Formula  Case  Theory  Remark  ¹⁷O isotropic hyperfine coupling constant [MHz]  Principal ¹⁷O HFCC (smallest in magnitude) [MHz]  Principal ¹⁷O HFCC (middle in magnitude) [MHz]  Largest-magnitude principal component of the oxygen-17 hyperfine interaction [MHz]
amorphous In-Ga-O with In:Ga = 1:5  O atom (neighbours Ga at 1.86 Å (which has 5 O), In at 2.14 Å (5 O); H at 0.994 Å; 0.99 Å from the defect) at interstitial H (charge 0; as a hydroxyl; nearest metals Ga at 2.1 Å, Ga at 2.4 Å, In at 2.7 Å, Ga at 2.7 Å and Ga at 3.3 Å)  HSE06 on r2SCAN geometries  not checked against measurements; a learned potential made the glass; this form is never the stable one in HSE06  -86.0  -73.0  -73.0  -112
amorphous In-Ga-Zn-O (In:Ga:Zn = 1:2:1)  O atom (neighbours Ga at 1.85 Å (which has 3 O), Ga at 1.91 Å (4 O), Ga at 2.04 Å (5 O); 2.05 Å from the defect) at an O vacancy holding one H (charge 0; as H on metal; the missing O was bonded to 2 Ga and 1 Zn; nearest metals Ga at 1.6 Å, Zn at 2.1 Å, Ga at 2.3 Å, Ga at 3.1 Å and Zn at 3.1 Å)  LAK on r2SCAN geometries  not checked against measurements; a learned potential made the glass; this form is never the stable one in HSE06  -37.1  -28.4  -28.6  -54.2
amorphous In-Ga-Zn-O (In:Ga:Zn = 2:3:1)  O atom (neighbours Ga at 1.90 Å (which has 4 O), Zn at 2.03 Å (4 O), Ga at 2.03 Å (5 O), In at 2.19 Å (5 O); 2.37 Å from the defect) at an O vacancy (charge +1; the missing O was bonded to 1 In and 2 Ga; nearest metals Ga at 1.8 Å, In at 2.1 Å, Ga at 2.6 Å, Ga at 3.4 Å and Ga at 3.7 Å)  HSE06 on r2SCAN geometries  not checked against measurements; a learned potential made the glass; this form is never the stable one in HSE06  -92.0  -84.0  -84.0  -107
amorphous Ga-Zn oxide (Ga:Zn = 5:1)  O atom (neighbours Ga at 1.89 Å (which has 5 O), Ga at 1.91 Å (3 O), Ga at 2.03 Å (5 O), Zn at 2.38 Å (5 O); 2.5 Å from the defect) at an O vacancy holding two H (charge +1; as H2; the missing O was bonded to 3 Ga; nearest metals Ga at 1.7 Å, Ga at 2.6 Å, Ga at 2.8 Å, Ga at 2.9 Å and Ga at 3.4 Å)  LAK on r2SCAN geometries  not checked against measurements; a learned potential made the glass; this form is never the stable one in HSE06  -66.2  -56.0  -56.6  -86.1
a-InGaZnO4 cooled at a rate of 3 × 10¹² K/s  O atom (neighbours Ga at 1.81 Å (which has 3 O), In at 2.15 Å (6 O), In at 2.23 Å (5 O); 2.15 Å from the defect) at an O vacancy (charge +1; the missing O was bonded to 2 In, 1 Ga and 1 Zn; nearest metals Ga at 1.5 Å, Zn at 2.0 Å, In at 2.1 Å, In at 2.6 Å and Zn at 3.3 Å)  r²SCAN  not checked against measurements; a learned potential made the glass; this form is never the stable one in HSE06  -57.0  -35.0  -36.0  -101
amorphous In-Ga-Zn-O (In:Ga:Zn = 5:1:6)  O atom (neighbours Zn at 1.97 Å (which has 4 O), In at 2.08 Å (6 O), In at 2.08 Å (5 O); 2.38 Å from the defect) at interstitial H (charge 0; as H on metal; nearest metals Zn at 1.7 Å, Zn at 1.7 Å, In at 3.0 Å, Ga at 3.3 Å and Zn at 3.7 Å)  r²SCAN  a learned potential made the glass; the structure isn't a minimum in HSE06; this form is never the stable one in HSE06  -40.1  -19.8  -20.1  -80.5
a-Ga2O3  O atom (neighbours Ga at 1.89 Å (which has 5 O), Ga at 1.89 Å (4 O), Ga at 1.94 Å (4 O); 2.77 Å from the defect) at an O vacancy (charge +1; the missing O was bonded to 3 Ga; nearest metals Ga at 1.7 Å, Ga at 2.1 Å, Ga at 2.4 Å, Ga at 2.6 Å and Ga at 3.3 Å)  r²SCAN  not checked against measurements; a learned potential made the glass; this form is never the stable one in HSE06  -73.2  -62.2  -62.6  -94.7
amorphous In-Ga-Zn-O (In:Ga:Zn = 3:1:2)  O atom (neighbours Ga at 1.80 Å (which has 3 O), Zn at 1.98 Å (4 O), In at 2.12 Å (5 O); 2.98 Å from the defect) at an O vacancy (charge +1; the missing O was bonded to 1 In, 1 Ga and 2 Zn; nearest metals Ga at 2.0 Å, Zn at 2.1 Å, Zn at 2.3 Å, In at 2.6 Å and Ga at 3.3 Å)  HSE06 on r2SCAN geometries  not checked against measurements; a learned potential made the glass; this form is never the stable one in HSE06  -52.5  -35.8  -36.5  -85.1
amorphous In-Ga-Zn oxide (In:Ga:Zn = 1:3:2)  O atom (neighbours Ga at 1.78 Å (which has 3 O), Ga at 1.90 Å (5 O), In at 2.35 Å (5 O); 3.76 Å from the defect) at an O vacancy holding one H (charge 0; as H on metal; the missing O was bonded to 1 In, 1 Ga and 1 Zn; nearest metals Zn at 1.9 Å, In at 2.2 Å, Ga at 2.9 Å, Zn at 3.3 Å and Zn at 3.7 Å)  HSE06 on r2SCAN geometries  not checked against measurements; a learned potential made the glass; this form is never the stable one in HSE06  -14.4  -3.9  -4.4  -35.0
amorphous In-Ga-Zn-O (In:Ga:Zn = 2:1:3)  O atom (neighbours Ga at 1.91 Å (which has 3 O), Zn at 1.95 Å (4 O), Ga at 1.96 Å (5 O), Zn at 2.04 Å (4 O); 2.73 Å from the defect) at an O vacancy (charge +1; the missing O was bonded to 1 In, 1 Ga and 1 Zn; nearest metals Ga at 2.0 Å, Zn at 2.2 Å, In at 2.3 Å, In at 2.9 Å and Zn at 3.2 Å)  HSE06 on r2SCAN geometries  not checked against measurements; a learned potential made the glass; this form is never the stable one in HSE06  -43.9  -35.5  -35.7  -60.6
amorphous In-Ga-Zn oxide (In:Ga:Zn = 1:1:2)  O atom (neighbours Ga at 1.91 Å (which has 4 O), Zn at 1.93 Å (3 O), Zn at 2.17 Å (4 O), In at 2.58 Å (6 O); 2.42 Å from the defect) at interstitial H (charge 0; as H on metal; nearest metals Zn at 1.8 Å, Zn at 1.8 Å, Ga at 2.5 Å, Zn at 2.9 Å and Zn at 3.0 Å)  HSE06 on r2SCAN geometries  a learned potential made the glass; the structure isn't a minimum in HSE06; this form is never the stable one in HSE06  -34.9  -14.8  -15.1  -74.8
amorphous In-Ga-Zn-O (In:Ga:Zn = 2:1:1)  O atom (neighbours Ga at 1.85 Å (which has 4 O), Ga at 1.86 Å (4 O), Zn at 1.99 Å (4 O); 2.59 Å from the defect) at an O vacancy (charge +1; the missing O was bonded to 2 In and 2 Zn; nearest metals Zn at 1.9 Å, Zn at 2.0 Å, In at 2.4 Å, In at 2.5 Å and Ga at 3.3 Å)  HSE06 on r2SCAN geometries  not checked against measurements; a learned potential made the glass; it may ionize in a larger cell; this form is never the stable one in HSE06  -30.6  -26.3  -26.4  -39.1